When the yttrium–yttrium complex (Y_Hf–Y_Hf) in ferroelectric orthorhombic hafnium(IV) oxide (charge -1, spin 1/2, about C1 symmetry, nucleus: Hf with 7 O at 2.03 to 2.28 Å, 4.51 Å from the atom with the most spin) is calculated with PBEsol on HSE06 geometries (remark: this charge is never the stable one; the electron may be partly the host's own), the net unpaired spin inside the atomic Voronoi polyhedron is 0.001 electrons.
When the oxygen–aluminum complex (O_C–Al_Si) in 4H-carborundum (4H polytype, charge 0, spin 1/2, on the hexagonal site of C and the quasi-cubic site of Si, about C1 symmetry, nucleus: Si with 4 C at 1.87 to 1.89 Å, 2.9 Å from the atom with the most spin, the 2nd highest in isotropic coupling's size of 3 such) is calculated with PBEsol on HSE06 geometries, the net unpaired spin inside the atomic Voronoi polyhedron is 0.029 electrons.
We ran DD-PBE0 on HSE06 geometries on the nitrogen–fluorine complex (N_O–F_O) in ordered Hf0.5Zr0.5O2 [Pc] (polar orthorhombic phase, Hf and Zr in alternate (001) planes, charge -1, spin 1/2, on the O site with 1 Hf and 2 Zr at a mean 2.11 Å and the O site with 2 Hf and 2 Zr at a mean 2.19 Å, about C1 symmetry, nucleus: Hf with 7 O at 2.06 to 2.23 Å, 3.38 Å from the atom with the most spin) and found that its net unpaired spin inside the atomic Voronoi polyhedron is 0.020 electrons.
When Ga on Si's site next to Te on Si's site in diamond cubic Si [Fd-3m] (charge 0, spin 1/2, about C3v symmetry, nucleus: Si with 3 Si at 2.33 to 2.34 Å and 1 Te at 2.62 Å, with the most spin, mean of 3 alike) is calculated with r²SCAN on HSE06 geometries (remark: the cell is far too small for this state; sensitive to the k-mesh), the net unpaired spin inside the atomic Voronoi polyhedron is 0.079 electrons.
We ran PBEsol on HSE06 geometries on the zinc–silicon complex (Zn_Ga–Si_As) in zinc-blende gallium monoarsenide (charge -1, spin 1/2, about C3v symmetry, nucleus: Ga with 1 Si at 2.38 Å and 3 As at 2.46 to 2.49 Å, 2.38 Å from the atom with the most spin, mean of 3 alike) and found that its net unpaired spin inside the atomic Voronoi polyhedron is 0.014 electrons.